Computed values

## clean molybdenum (110) surface, reaction Al(iBu)3 → C12H26Al* + H* (by C-H scission; Al(iBu)3 = triisobutylaluminium) at a full inhibitor layer of butanethiol (bound by BuSH → C4H9S* + ½ H2; 5.9 per nm²), less one molecule per cell,, 10 Pa gas pressure, 1.54 nm² cell
transition-state theory on rev-vdW-DF2//r2SCAN+rVV10 results
remark: not checked against measurements; an unconfirmed saddle; with estimated vibrations
Arrhenius activation energy of the reaction from the adsorbed state (250 °C): 1.34 eV
log10 of the rate constant of the reaction from the adsorbed state in s⁻¹ (250 °C): -1.0
log10 of the reverse rate constant in s⁻¹ (250 °C): 6.2
log10 of the reaction probability per collision (250 °C): -15.3

## clean TiN(100) surface, reaction Mo(CO)6 → Mo(CO)5* + CO* at a full inhibitor layer of CF3COOH (bound by CF3COOH → C2O2F3* + ½ H2; 5.6 per nm²), less one molecule per cell,, 10 Pa gas pressure, 1.78 nm² cell
transition-state theory on rev-vdW-DF2//r2SCAN+rVV10 results
remark: not checked against measurements; from a constrained structure, not a true saddle; with estimated vibrations
Arrhenius activation energy of the reaction from the adsorbed state (250 °C): 1.24 eV
log10 of the rate constant of the reaction from the adsorbed state in s⁻¹ (250 °C): -1.3
log10 of the forward rate per site in s⁻¹, ignoring the reverse reaction (250 °C): -9.8

## methylated amorphous SiO2 as a model for SiOCH, with 2.8 Si–CH3 nm⁻² and 1.4 OH nm⁻², reaction C10H23Si* + H2 → C10H24Si + H* at a full inhibitor layer of (dimethylamino)dimethyl(octyl)silane (bound by SiMe2(nOct)(NMe2) + H* → SiC10H23* + C2H7N; 0.7 per nm²), 10 Pa gas pressure, 1.45 nm² cell
transition-state theory on optB88-vdW//r2SCAN+rVV10 results
remark: r2SCAN+rVV10 missed its lab check on layers' densities and losses; crowded by its periodic images; one patch of a glass that a learned potential made; the slab may have a lower form
Arrhenius activation energy of the reaction from the adsorbed state (250 °C): 2.57 eV
log10 of the rate constant of the reaction from the adsorbed state in s⁻¹ (250 °C): -13.8
log10 of the reverse rate constant in s⁻¹ (250 °C): -2.6
log10 of the reaction probability per collision (250 °C): -26.3

## H-terminated Ru(0001) with one H atom in every fcc hollow, reaction MoF6 → MoF5* + F*, 10 Pa gas pressure, 1.01 nm² cell
transition-state theory on r2SCAN+rVV10 results
remark: this method missed its lab check on sticking probabilities; a structure isn't fully relaxed; another reaction may be faster; the saddle may be that of another motion
Arrhenius activation energy of the reaction from the adsorbed state (250 °C): 1.42 eV
log10 of the prefactor of the reaction from the adsorbed state in s⁻¹ (250 °C): 13.2
log10 of the rate constant of the reaction from the adsorbed state in s⁻¹ (250 °C): -0.5
log10 of the forward rate per site in s⁻¹, ignoring the reverse reaction (250 °C): -6.5